Computed values

| formula | case | method | remark | nuclear quadrupole coupling constant C_Q of ⁷¹Ga [MHz] |
|---|---|---|---|---|
| InGaZnO4 in the amorphous phase | Ga atom (bonded to 4 O; 2.66 Å from the defect) at interstitial H (charge -1; as a hydroxyl; nearest metals Ga at 2.3 Å, Ga at 2.4 Å, Ga at 2.7 Å, Zn at 2.7 Å and Zn at 2.7 Å) | HSE06 on r2SCAN geometries | such values missed their lab check; a learned potential made the glass; the structure isn't a minimum in HSE06; it may ionize in a larger cell; metals trap two of the electrons, and in HSE06 such forms are almost never as stable as charge +1; includes a lasting rearrangement of the glass | 18.8 |